Computed values

1. tungsten dinitride (WN2) (space group Fd-3m, No. 227), (111) surface: r²SCAN surface energy 1.4 J/m2